Calculated properties

Formula & Case & Method & Remark & Desorption rate constant at 200 °C, log10(k/s⁻¹) & Desorption rate constant at 300 °C, log10(k/s⁻¹) & Desorption rate constant at 400 °C, log10(k/s⁻¹) \\
\hline
Al(Me-amd)Cl2 adsorbed on Al-terminated NiAl(100) & Me-amd: N,N'-dimethylacetamidinate & detailed balance with unit sticking on rev-vdW-DF2 & this method missed its lab check on binding energies & -15.3 & -8.8 & -4.3 \\
SiF$_3$CH$_3$ on Pt(111) & - & detailed balance with unit sticking on r2SCAN+rVV10//rev-vdW-DF2 & the same calculation in rev-vdW-DF2 missed its lab check on binding energies & 11.3 & 11.9 & 12.3 \\
Al(acac)Cl2 adsorbed on Al/Cu-terminated η2-CuAl(001) (axes b < c < a) & acac: acetylacetonate & detailed balance with unit sticking on optB88-vdW//rev-vdW-DF2 & the same calculation in rev-vdW-DF2 missed its lab check on binding energies & -7.9 & -3.1 & 0.2 \\
Al(acac)(CH$_3$)$_2$/Rh(100) & acac: acetylacetonate & detailed balance with unit sticking on optB88-vdW//rev-vdW-DF2 & the same calculation in rev-vdW-DF2 missed its lab check on binding energies & -5.3 & -0.8 & 2.4 \\